r²SCAN+rVV10 run on RbPO3 [P2_1/c] finished: calculated width of the largest electronic gap close to E_F = 6.109 eV, calculated energy gap between occupied and unoccupied states = 6.109 eV
r2SCAN meta-GGA run on Ag2CuPO4 [P1], neutral oxygen vacancy (site 3 of 4), supercell of 32 atoms finished: average outward breathing displacement of the defect's nearest neighbours = -0.131 angstrom, maximum change in position of a host atom = 0.848 angstrom
r2SCAN meta-GGA run on YZr5N6 [C2/m] finished: D(E) averaged from about 0.4 eV below to about 0.4 eV above E_F = 0.286 states/eV per atom
HSE06 hybrid DFT run on AgSn4Sb5 [I4/mmm] finished: D(E) averaged from about 0.4 eV below to about 0.4 eV above E_F = 0.425 states/eV per atom
r2SCAN meta-GGA run on HgGaAlS3Se [P1] finished: atomic volume = 24 Å^3/atom
mBEEF run on TiPt2S5Se [P3m1], selenium-site phosphorus, on 1 of 4 sublattice sites (remark: doubtful: it includes the strain energy of another functional's geometry) finished: energy of substitution = 2.2 eV
TM run on ordered Sn0.4Ge0.6Se0.2Te0.8(1 0 0) surface [Imm2], 6.3 Å slab (remark: doubtful: it includes the strain energy of another functional's geometry) finished: surface formation energy = 0.5 J/m²
r2SCAN meta-GGA run on YVO4 [I41/amd], W substituting for V, 1 in 6 finished: unit cell dimension a = 7.147 angstrom, c = 6.360 angstrom, relative change in volume per atom = 1.493 %
TASK run on InBi, (010) surface slab, around 8 Å in thickness, indices relative to the ordered structure's axes, outermost In exchanged for Ga (remark: doubtful: the run may have ended in a false, metastable or unconverged electronic or spin state) finished: D(E) averaged from about 0.2 eV below to about 0.2 eV above E_F = 0.484 states/eV per atom
HSE06 hybrid DFT run on MgPd6Ag5 [Cmmm], (010) surface, 12.0 Å film finished: calculated electronic band gap = 0.0 eV
r²SCAN+D3(BJ) run on NaAg2InCl6 [R3], Cd substituting for In, 25% Cd (remark: doubtful) finished: total spin moment per cell = 0.250 μB, maximum local spin moment = 0.035 μB
r2SCAN meta-GGA run on ScTi2Al4 [I4/mmm], neutral Sc interstitial, 28-atom cell finished: maximum change in position of a host atom = 1.138 angstrom
HSE06 hybrid DFT run on TiPdP, (001) surface slab, around 11 Å in thickness, indices relative to the ordered structure's axes, outermost Ti exchanged for Hf finished: D(E) averaged from about 0.2 eV below to about 0.2 eV above E_F = 0.496 states/eV per atom
DFT (PBEsol) run on Y2ZrSb3 [I4/mmm], P substituting for Sb (next to 2 Y and 4 Zr), 1 in 15 finished: energy of substitution = -1.3 eV
r2SCAN meta-GGA run on Sc3GaCN [P-3m1], Zn substituting for Ga, 1 in 6 finished: energy of substitution = 0.7 eV
DFT (PBEsol) run on Ti5Te4 [I4/m], titanium-site hafnium (7-fold site), on 1 of 15 sublattice sites finished: energy of substitution = 0.2 eV